DFT results

Crystal	Symmetry	System	Functional	Remark	Result
amorphous In-Ga-Zn-O (In:Ga:Zn = 1:1:2)	-	O atom (neighbours Ga at 1.82 Å (which has 3 O), Zn at 1.87 Å (4 O), Zn at 1.95 Å (4 O); 3.23 Å from the defect) at an O vacancy holding one H (charge 0; as H on metal; the missing O was bonded to 1 Ga and 3 Zn; nearest metals Zn at 1.8 Å, Ga at 1.8 Å, Zn at 2.9 Å, Zn at 3.4 Å and Zn at 3.4 Å)	HSE06 on r2SCAN geometries	a learned potential made the glass; this form is never the stable one in HSE06	net s spin on the atom (in its PAW sphere) 0.006 electrons; net p spin on the atom (in its PAW sphere) 0.085 electrons
rutile TiO2 with 2 Al for Ti and 1 O vacancy in 8 formula units	-	lowest arrangement found, (110) film clamped to the lattice of SnO2, space group P1, the ideal rutile cell's axes a ≤ b	PBEsol on r2SCAN+rVV10 geometries	not checked against measurements	mean Born effective charge of O along a -2.33 e; mean Born effective charge of O along b -2.48 e; mean Born effective charge of O along c -2.70 e
cubic Ir	Fm-3m	interstitial sulfur atom at the 1/2⟨110⟩ edge dislocation, b = 1/2⟨110⟩, line direction ⟨112⟩, slip plane (111), defect spacing of 9.4 Å along the line	RPBE on PBEsol geometries	the same calculation in r2SCAN missed its lab check in other metals	binding energy to the dislocation (positive if they attract) 4.71 eV
a-InGaZnO4 (low density, 5.24 g/cc)	-	In atom (bonded to 5 O; 3.38 Å from the defect) at interstitial H (charge +1; as a hydroxyl; nearest metals Ga at 2.5 Å, Zn at 2.5 Å, Zn at 2.9 Å, In at 3.1 Å and In at 3.4 Å)	HSE06 on r2SCAN geometries	such values missed their lab check, which had only other elements; a learned potential made the glass	quadrupole coupling C_Q of ¹¹⁵In -384 MHz
hydrolytic Si–N scission by the acid H3O⁺(aq) in a Si(NH2)3-NHSiH3 cluster representing silicon nitride	-	microsolvated by 3 extra waters, 1 mol/L etchant, associative route	LC-ωPBE-D3(BJ)/SMD//B3LYP-D4	this method missed its lab check	Gibbs energy of the third intermediate relative to the separated reactants (adduct, 25 °C) -27.9 kJ/mol; Gibbs energy of the fourth transition state relative to the separated reactants (3 H transfers, 25 °C) -20.8 kJ/mol; Gibbs energy of the fourth intermediate relative to the separated reactants (adduct, 25 °C) -100.4 kJ/mol; Gibbs energy of the fifth intermediate relative to the separated reactants (adduct, 25 °C) -60.0 kJ/mol; Gibbs energy of the sixth transition state relative to the separated reactants (H transfer, 25 °C) -57.6 kJ/mol; Gibbs energy of the sixth intermediate relative to the separated reactants (adduct, 25 °C) -69.2 kJ/mol
the reaction cyclo[CH2CH2CH2CHCH2CH2CHCH]* → cod* + H* on Cu(111)	-	cod: 1,5-cyclooctadiene	harmonic transition-state theory on optB88-vdW//rev-vdW-DF2	the same calculation in rev-vdW-DF2 missed its lab check on barriers	log10 of the forward rate constant in s⁻¹ (200 °C) 6.6; log10 of the forward rate constant in s⁻¹ (300 °C) 7.8; log10 of the forward rate constant in s⁻¹ (400 °C) 8.7; log10 of the backward rate constant in s⁻¹ (300 °C, per site at unit coverages) 4.9
initially bare monoclinic HfO2(-111), after replacing 0.8 O per nm² by 2 Br each	-	1.31 nm² cell	r2SCAN+rVV10	from a provisional projection	mean Br-Hf ICOHP (added Br bonded to 2 Hf) -2.66 eV; mean Br-Hf bond order ICOBI (added Br bonded to 2 Hf) 0.45
cubic Y2O3	-	potassium interstitial (K_{i}), chemical potentials referenced to the elemental phases	rev-vdW-DF2 with HSE06 band edges	a lower state may be missing; not checked against measurements	formation energy with Fermi level in mid gap 2.34 eV; most stable charge with Fermi level in mid gap 1 e
amorphous In-Ga-Zn-O (In:Ga:Zn = 2:1:1)	-	O atom (bonded to 1 In and 3 Zn; 2.93 Å from the defect) at an O vacancy (charge 0; the missing O was bonded to 1 In, 1 Ga and 1 Zn; nearest metals Zn at 1.5 Å, Ga at 1.7 Å, In at 2.1 Å, Ga at 2.9 Å and Zn at 3.5 Å)	r²SCAN	not checked against measurements; a learned potential made the glass; with the core hole its sign may differ	initial-state O 1s binding-energy shift (relative to its element's mean in the defect-free film) 0.03 eV; initial-state O 1s binding-energy shift (relative to the same atom without the defect) 0.01 eV
hexagonal BeO	P63mc	1/3[-12-10](10-10) slip, interplanar spacing at the slip plane 1.51 Å, 3% compressive strain normal to the slip plane, work against the constant normal stress included	HSE06 on r2SCAN geometries	not checked against measurements	unstable stacking fault energy (relaxed only along the normal) 3157 mJ/m²
TiN(100) (clean surface)	-	MoCl5 adsorbed on a full inhibitor layer of pyrrole (bound by pyrrole → C4H4N* + ½ H2; 3.9 per nm²), less one molecule per cell,, in-plane cell area 1.78 nm², pressure of the gas 10 Pa	transition-state theory on rev-vdW-DF2//r2SCAN+rVV10	not checked against measurements; with estimated vibrations	log10 of the equilibrium fractional coverage by the intact molecule, ignoring reactions (400 °C) -0.4
gas-phase dissociation HfCp(OMe)⁺ → Hf(OMe)⁺ + Cp	-	-	ωB97M-V//ωB97X-D3(BJ)	not checked against measurements	dissociation energy at 0 K 4.45 eV